Simulation summary

| Formula | System | Theory | Remark | Result |
|---|---|---|---|---|
| pristine TiN(100) | pentanenitrile adsorbed, supercell area of 1.16 nm² | transition-state theory on r2SCAN+rVV10 | not checked against measurements | Arrhenius desorption activation energy of the intact molecule at 250 °C 0.97 eV; log10(A_des / s⁻¹) for molecular desorption at 250 °C 17.6; base-10 logarithm of the rate constant for desorption of the intact molecule in s⁻¹ at 150 °C 6.0; base-10 logarithm of the rate constant for desorption of the intact molecule in s⁻¹ at 250 °C 8.3; base-10 logarithm of the rate constant for desorption of the intact molecule in s⁻¹ at 350 °C 9.7; base-10 logarithm of the rate constant for desorption of the intact molecule in s⁻¹ at 450 °C 10.8 |
| amorphous SiO₂ film surface with an areal OH density of 4.1/nm² | Mo(CO)6 adsorbed on a full inhibitor layer of acetic acid (bound by AcOH + OH* → C2H3O2* + H2O; 3.4 per nm²), less one molecule per cell,, supercell area of 1.45 nm² | transition-state theory on ωB97M-V//r2SCAN+rVV10 | not checked against measurements; one patch of a glass that a learned potential made; the slab has a lower form; with estimated vibrations | Arrhenius desorption activation energy of the intact molecule at 250 °C 0.57 eV; base-10 logarithm of the rate constant for desorption of the intact molecule in s⁻¹ at 150 °C 9.6; base-10 logarithm of the rate constant for desorption of the intact molecule in s⁻¹ at 250 °C 10.9; base-10 logarithm of the rate constant for desorption of the intact molecule in s⁻¹ at 350 °C 11.8 |
| amorphous HfO₂ film surface with an areal OH density of 6.7/nm² | dimethylbis(methylcyclopentadienyl)hafnium adsorbed on a full inhibitor layer of butanethiol (bound by BuSH + OH* → C4H9S* + H2O; 3.3 per nm²), less one molecule per cell,, supercell area of 1.19 nm² | transition-state theory on optB88-vdW//r2SCAN+rVV10 | not checked against measurements; one patch of a glass that a learned potential made; with estimated vibrations | Arrhenius desorption activation energy of the intact molecule at 250 °C 1.05 eV; base-10 logarithm of the rate constant for desorption of the intact molecule in s⁻¹ at 150 °C 5.8; base-10 logarithm of the rate constant for desorption of the intact molecule in s⁻¹ at 250 °C 8.2; base-10 logarithm of the rate constant for desorption of the intact molecule in s⁻¹ at 350 °C 9.8 |
| amorphous Si₃N₄ surface with 4.3 NH₂ nm⁻² and 4.3 NH nm⁻² | MoCl5 adsorbed, supercell area of 1.16 nm² | transition-state theory on HSE06-D3(BJ)//r2SCAN+rVV10 | not checked against measurements; includes a surface proton's move; one patch of a glass that a learned potential made; the slab has a lower form | Arrhenius desorption activation energy of the intact molecule at 250 °C 2.70 eV; base-10 logarithm of the rate constant for desorption of the intact molecule in s⁻¹ at 150 °C -13.7; base-10 logarithm of the rate constant for desorption of the intact molecule in s⁻¹ at 250 °C -7.5; base-10 logarithm of the rate constant for desorption of the intact molecule in s⁻¹ at 350 °C -3.4; base-10 logarithm of the rate constant for desorption of the intact molecule in s⁻¹ at 450 °C -0.4 |
| amorphous Al₂O₃ film surface with an areal OH density of 7.2/nm² | MoOCl4 adsorbed on a full inhibitor layer of bis(dimethylamino)dimethylsilane (bound by SiMe2(NMe2)2 + H* → SiC4H12N* + C2H7N; 1.8 per nm²), supercell area of 1.11 nm² | transition-state theory on HSE06-D3(BJ)//r2SCAN+rVV10 | not checked against measurements; its electronic state is in doubt; one patch of a glass that a learned potential made; the slab has a lower form; with estimated vibrations | Arrhenius desorption activation energy of the intact molecule at 400 °C 0.58 eV; base-10 logarithm of the rate constant for desorption of the intact molecule in s⁻¹ at 250 °C 11.0; base-10 logarithm of the rate constant for desorption of the intact molecule in s⁻¹ at 400 °C 12.3; base-10 logarithm of the rate constant for desorption of the intact molecule in s⁻¹ at 550 °C 13.0 |
| bare Mo(110) | trichloro(cyclopentadienyl)hafnium adsorbed, 1.12 nm² cell | transition-state theory on rev-vdW-DF2//r2SCAN+rVV10 | this method missed its lab check on desorption; the adsorbed molecule has a nearly broken bond | Arrhenius desorption activation energy of the intact molecule at 250 °C 2.81 eV; base-10 logarithm of the rate constant for desorption of the intact molecule in s⁻¹ at 150 °C -15.0; base-10 logarithm of the rate constant for desorption of the intact molecule in s⁻¹ at 250 °C -8.6; base-10 logarithm of the rate constant for desorption of the intact molecule in s⁻¹ at 350 °C -4.2; base-10 logarithm of the rate constant for desorption of the intact molecule in s⁻¹ at 450 °C -1.1 |
| bare Cu(111) | tetrakis(dimethylamido)hafnium adsorbed on a full inhibitor layer of acetylacetone (enol) (bound by Hacac → C5H7O2* + ½ H2; 2.7 per nm²), less one molecule per cell,, 1.48 nm² cell | transition-state theory on r2SCAN+rVV10 | not checked against measurements; the inhibitors move aside, over an unknown barrier; with estimated vibrations | Arrhenius desorption activation energy of the intact molecule at 250 °C 1.15 eV; log10(A_des / s⁻¹) for molecular desorption at 250 °C 22.3; base-10 logarithm of the rate constant for desorption of the intact molecule in s⁻¹ at 150 °C 8.6; base-10 logarithm of the rate constant for desorption of the intact molecule in s⁻¹ at 250 °C 11.2; base-10 logarithm of the rate constant for desorption of the intact molecule in s⁻¹ at 350 °C 13.0 |
| disordered RuO2 layer on Ru(0001), with 3.8 OH per nm² (a model of ruthenium's native oxide) | MoOF4 adsorbed, 1.57 nm² cell | transition-state theory on rev-vdW-DF2//r2SCAN+rVV10 | not checked against measurements; a structure isn't fully relaxed; its electronic state is in doubt; one patch of a glass that a learned potential made; the reference surface relaxed to a lower form | Arrhenius desorption activation energy of the intact molecule at 250 °C 1.68 eV; base-10 logarithm of the rate constant for desorption of the intact molecule in s⁻¹ at 150 °C -2.3; base-10 logarithm of the rate constant for desorption of the intact molecule in s⁻¹ at 250 °C 1.5; base-10 logarithm of the rate constant for desorption of the intact molecule in s⁻¹ at 350 °C 4.1; base-10 logarithm of the rate constant for desorption of the intact molecule in s⁻¹ at 450 °C 6.0 |
| clean (110) facet of W | dicarbonyl(cyclopentadienyl)(ethyl)ruthenium adsorbed, supercell area of 1.13 nm² | transition-state theory on rev-vdW-DF2//r2SCAN+rVV10 | this method missed its lab check on desorption | Arrhenius desorption activation energy of the intact molecule at 250 °C 3.94 eV; base-10 logarithm of the rate constant for desorption of the intact molecule in s⁻¹ at 150 °C -26.0; base-10 logarithm of the rate constant for desorption of the intact molecule in s⁻¹ at 250 °C -17.0; base-10 logarithm of the rate constant for desorption of the intact molecule in s⁻¹ at 350 °C -10.9; base-10 logarithm of the rate constant for desorption of the intact molecule in s⁻¹ at 450 °C -6.6 |
| clean (0001) facet of Ru | tricarbonyl(trimethylenemethane)ruthenium adsorbed on a full inhibitor layer of trimethylamine (bound by NMe3 → C3H8N* + ½ H2; 3.2 per nm²), supercell area of 1.57 nm² | transition-state theory on r2SCAN+rVV10 | not checked against measurements; it binds more strongly between the inhibitors; rates may be too high at low temperature; with estimated vibrations | Arrhenius desorption activation energy of the intact molecule at 250 °C 0.58 eV; log10(A_des / s⁻¹) for molecular desorption at 250 °C 17.6; base-10 logarithm of the rate constant for desorption of the intact molecule in s⁻¹ at 150 °C 10.6; base-10 logarithm of the rate constant for desorption of the intact molecule in s⁻¹ at 250 °C 12.0; base-10 logarithm of the rate constant for desorption of the intact molecule in s⁻¹ at 350 °C 12.9 |